Calculated properties

Compound  Space group  System  Functional  Remark  Result  lab value
trigonal Zr2SSe2Te  P3m1, #156  -  DFT-r2SCAN  -  calculated energy separation between the highest filled and lowest empty states 0.149 eV  -
(100)-oriented tetragonal HfO2 surface  P42/nmc, #137  8.9 Å thick film  vdW-DF-cx  -  CBM depth below vacuum 1.7 eV  HfO2 (phase not stated): electron affinity = 2.5 eV
LaTa3O9  C2/m  Cl substituting for O (site 2 of 7), 1 in 18  SevenNet-0 (machine-learned potential)  -  substitution energy E_sub 2.7 eV  -
MgCdS2  P3m1  neutral S interstitial, 36-atom cell, from the pure elements  DFT-r2SCAN  doubtful  E_form 1.4 eV  -